| Crystal | System | Theory | Remark | Result |
|---|---|---|---|---|
| amorphous SiO2 with 4.1 OH per nm² | band of the wag of CH2 bonded to C and N (2 modes per cell) at the reacting site after the step O-H* + O-Hf(NEtMe)3* → (O)2Hf(NEtMe)2* + HNEtMe (earlier: Hf(NEtMe)4 binds at O-H and loses NEtMe as HNEtMe), 1.5 nm² cell | DFT-PBEsol | not checked against measurements; one small patch, and a learned potential made the glass; the product may have lower forms; rough, from few k-points | IIR per cell (in-plane, x + y) 21 km/mol |
| H/Si(001)-(2×1) | band of the wag of SiH2 bonded to two Si (one mode per cell) at the reacting site before the step H* + H* → H2(g) (with one atom from each of two neighbouring top atoms that aren't dimerised (SiH-H and GeH-H); each site atom also has an outer H), 2.4 nm² supercell | DFT-PBEsol | not checked against measurements | infrared intensity per cell for polarization perpendicular to the surface 0.0 km/mol |
| Ge(100)-(2×1), with one SH and one H on each dimer, and every SH on the same side of the row | band of the bend of GeH bonded to three Ge (8 modes per cell), 1.3 nm² cell | DFT-PBEsol | not checked against measurements; rough, from few k-points | IIR per cell (in-plane, x + y) 4300 km/mol |
| β-Si₃N₄(0001) with NH₂ and NH coverages of 6.0 and 6.0 nm⁻² | band of the antisymmetric N-H stretch of NH2 bonded to Si (2 modes per cell) at the reacting site after the step N-MoF5* + NH3 → N-MoF4(NH2)* + HF (earlier: MoF6 binds at N-H and loses F as HF; one surface proton had also moved), 1.5 nm² supercell | rev-vdW-DF2 | not checked against measurements; the product may have lower forms | infrared intensity per cell for polarization perpendicular to the surface 8.7 km/mol |
| hydroxylated α-Al₂O₃(0001) (15.3 bridging OH/nm²) | band of the symmetric C-H stretch of CH3 bonded to O (one mode per cell) at the reacting site after the step O-H* + Hf(MeCp)2Me(OMe) → O-Hf(MeCp)2(OMe)* + CH4, 1.4 nm² supercell | DFT-PBEsol | not checked against measurements; the product may have lower forms | infrared intensity per cell for polarization perpendicular to the surface 0.8 km/mol |
| (001) facet of monoclinic HfO₂ hydroxylated to 7.6 bridging OH sites per nm² | band of the bend of OH bonded to two Hf (the highest in wavenumber of 5 such; one mode per cell) at the reacting site after the step O-H* + HfCl4 → O-HfCl3* + HCl, 1.1 nm² supercell | rev-vdW-DF2 | not checked against measurements; the product may have lower forms | infrared intensity per cell for polarization perpendicular to the surface 0.1 km/mol |
| clean Si0.75Ge0.25(001)-2×1 | band of the umbrella of SiH3 bonded to Si (one mode per cell) at the reacting site after the step SiH4(g) → SiH3* + H* (at the two atoms of one dimer (bare Si and bare Si)), 2.4 nm² supercell | r2SCAN+rVV10 | not checked against measurements; this method's intensities are noisy on Si and Ge, and weak ones by twofold or more; the product may have lower forms | infrared intensity per cell for polarization perpendicular to the surface 120 km/mol |